Computed values

Task: estimate the BEEF-vdW result for substitutional Ni on the Al site in cubic Al2LaY (space group Fm-3m, no. 225) (1/16 substitution).
Answer: average DOS within approximately ±0.4 eV of the Fermi level 0.591 states/eV per atom